At the r2SCAN+rVV10 level, cubic CdHg3S4 [Pm-3m] (remark: doubtful) shows an extinction coefficient at 589 nm of 0.362. According to r²SCAN, hexagonal ZrVB4 [P6/mmm] (remark: doubtful: two programs disagree under PBEsol) has an extinction coefficient at 589 nm of 2.987. At the PBEsol level, monoclinic Mn2Co2Ni5 [C2/m] (remark: doubtful: two programs disagree under PBEsol) shows an extinction coefficient at 589 nm of 4.678. According to r²SCAN, rhombohedral SrPbH6 [R-3] (remark: doubtful: two programs disagree under PBEsol) has an extinction coefficient at 589 nm of 0.462. At the HSE06 level, ullmannite-type IrSbSe [P2_13] (remark: doubtful: two programs disagree under PBEsol) shows an extinction coefficient at 589 nm of 0.053. At the SCAN level, bcc silver (remark: doubtful) shows an extinction coefficient at 589 nm of 2.901. According to PBEsol, V4SeS3 [Pm] (remark: doubtful: two programs disagree under PBEsol) has an extinction coefficient at 589 nm of 3.249. According to r²SCAN, BeZn2Hg2Te5 [Pm] (remark: doubtful: two programs disagree under PBEsol) has an extinction coefficient at 589 nm of 0.525. According to PBEsol, Zn3Cd5SeTe7 [Pmm2] (remark: doubtful) has an extinction coefficient at 589 nm of 0.425, a refractive index at 193 nm of 1.271 and an extinction coefficient at 193 nm of 2.301. According to PBEsol, monoclinic CoRhAs2P2 [Pc] (remark: doubtful: two programs disagree under PBEsol) has an extinction coefficient at 589 nm of 1.878. According to PBEsol, tetragonal RuAl2 [I4/mmm] (remark: doubtful: two programs disagree under PBEsol) has an extinction coefficient at 589 nm of 1.081.